DFT results

C10H14O4Pt (P-1) was studied in HSE12 (remark: doubtful), where its conduction-band effective mass equals 2.49 m_0.
perovskite potassium zinc fluoride (under biaxial strain of +2.4% in the (110) plane) was studied in GW (G₀W₀@PBE), where its calculated band gap Eg equals 7.35 eV.
Within PBEsol+DMFT, FeNi3S4 (P-43m) (under biaxial strain of +3% in the (001) plane) is found to have a calculated band gap Eg of 0.00 eV.
CuCoSnSe4 (Imma) (under biaxial strain of +1% in the (001) plane) was studied in DFT (r2SCAN), where its volume per atom equals 21.1 Å3/atom.
Within SCC-DFTB+LJ (tight binding), C34H30N4S2 (P-1) is found to have a calculated band gap Eg of 1.08 eV.
Rb2PbTe2 (Ibam) (under biaxial strain of -0.75% in the (001) plane) was studied in ωB97X, where its calculated band gap Eg equals 5.44 eV.
Within DFT (r2SCAN), MnFe2Al (P4/mmm) (remark: doubtful; without LO-TO splitting) is found to have a highest Γ-point phonon frequency of 368 cm-1.
ScRuSn5 (P4/mmm) was studied in vdW-DF2, where its calculated band gap Eg equals 0.00 eV.
Within DFT (PBEsol), Na2AgCuTe2 (P-6m2) (remark: without LO-TO splitting) is found to have a highest Γ-point phonon frequency of 186 cm-1.
Within BEEF-vdW, CuCoSnTe4 (Imma) is found to have a volume per atom of 27.3 Å3/atom.
Within DFT-LDA, Cu2Ag (I4/mmm) is found to have an average DOS within approximately ±0.2 eV of the Fermi level of 0.285 states/eV per atom and a ⟨vF⟩ of 10.26 10⁵ m/s.
Rh6PdCu (C2) was studied in hybrid DFT (HSE06), where its calculated band gap Eg equals 0.00 eV.
Within PET-OMat-S (machine-learned potential), MnFe5Tl4 (P4/mmm) (remark: doubtful: it relaxed to a cell whose proportions differ from the given one's by over 8%) is found to have a softest optical mode frequency at q = 0 (negative if unstable) of 25.69 cm-1.
rubidium niobate (RbNbO3) (R3m) was studied in r2SCAN+D3(BJ)-ATM, where its heat of formation equals -2.73 eV atom⁻¹.
Ta6WMo (Cmmm) was studied in DFT (r2SCAN), where its volume per atom equals 17.5 Å3/atom.
MgZn7Te8 (I-42m) was studied in PET-OMAD-S (machine-learned potential), where its heat of formation equals -0.45 eV atom⁻¹.
Within optB88-vdW, Fe2PtPd3Ir2 (Pmmm) is found to have a calculated band gap Eg of 0.00 eV.
PAt3 (R-3) (+0.75% biaxial strain in the (0001) plane) was studied in TASK, where its conduction-band effective mass equals 0.37 m_0.
Within hybrid DFT (HSE06), Al3In3P2As3Sb (Pmm2) is found to have a calculated direct band gap of 1.296 eV.
Within HISS, Sr6AlGaO2 (P4/mmm) (67% unlike-species pairs, P4/mmm ordering) (remark: doubtful: it includes the strain energy of another functional's geometry) is found to have an E − E(Fm-3m ordering) of -0.115 meV per atom.
YAlO2S (P4mm) (-3.6% biaxial strain in (001), no Poisson relaxation) was studied in TASK, where its optical transition energy (median) equals 9.967 eV.
In3Ga4P4As3 (R3m) (-4.5% biaxial strain in (0001), no Poisson relaxation) was studied in DFT (PBEsol) (remark: doubtful: the gap is so narrow that the bands may be inverted), where its directionally averaged hole effective mass (harmonic mean) equals 0.163 m_0.
silicon monotelluride (SiTe) (C2) (uniaxial strain ε = +1% along [100]) was studied in r2SCAN+D3(BJ), where its calculated direct band gap equals 0.848 eV.
Within DFT (r2SCAN), Nb6CuAsP (P-6) (under biaxial strain of +2.4% in the (0001) plane) is found to have an average DOS within approximately ±0.2 eV of the Fermi level of 0.818 states/eV per atom, a strain energy of 13.50 meV per atom and a mean in-plane normal stress in the tension-positive convention of 5.590 GPa.